{"compound": "gaseous NbF5(py)⁻", "system": "doublet, anion of: pentafluoro(pyridine)niobium", "method": "ωB97X-D3(BJ)", "Hirshfeld charge on Nb [e]": 0.72, "lowest F Hirshfeld atomic charge [e]": -0.39, "most positive stockholder (Hirshfeld) charge of any F atom [e]": -0.33, "Hirshfeld population charge on the pyridine ligand [e]": 0.09, "unpaired spin population on niobium from Hirshfeld analysis": 0.81, "lowest Hirshfeld spin population on a single F atom": 0.00}